Calculated properties

HISS+SOC gives NbAs in I41md (+1.2% biaxial strain in the (100) plane) an energy relative to the unstrained cell of 5.102 meV/atom and a mean in-plane stress, positive in tension of 3.778 GPa.

r2SCAN predicts that wolframite-type gallium tantalate (biaxially strained by +2.4% in the (001) plane) has an energy relative to the unstrained cell of 13.51 meV/atom and a mean in-plane stress, positive in tension of 8.110 GPa.